Calculated properties

* InGaN₂ in P-4m2: HSEsol energy of formation -0.28 eV/atom
* Ba₂Ca₃Bi₃ in P6₃/mcm: r²SCAN+rVV10 energy of formation -1.02 eV/atom
* CuMgZnTe₃ in C2/m: r²SCAN+rVV10 energy of formation -0.45 eV/atom
* Ba2Sr2NiFeMo2O12 in Pmmm: r²SCAN+U energy of formation -2.51 eV/atom
* Sr9Fe5WO21 in Cm: r²SCAN+U energy of formation -2.55 eV/atom
* Co₁₂Ni₁₇ in I-43m: r²SCAN energy of formation 0.06 eV/atom
* Ti₅Sn₁₇Sb₂O₄₈ in C2: r²SCANh energy of formation -2.11 eV/atom
* Ti₆TlB₁₁ in P-6m2: r²SCAN energy of formation -1.00 eV/atom